Computed values

compound & symmetry & theory & formation enthalpy [eV atom⁻¹] \\
\hline
monoclinic SnAg2Te2S & Cc & r2SCAN & -0.19 \\